Computed values

Within vdW-DF-C09, the (100) facet of monoclinic NiAl intermetallic (C2/m) (5.3-Å-thick slab) (remark: doubtful: it includes the strain energy of another functional's geometry) is found to have a γ<sub>surf</sub> of 2.5 J/m2.

Within DFT-PBE, the (010) facet of orthorhombic Mg<sub>2</sub>ZnO<sub>3</sub> (magnesium zinc oxide) (Immm) (4.3-Å-thick slab) is found to have a γ<sub>surf</sub> of 0.8 J/m2.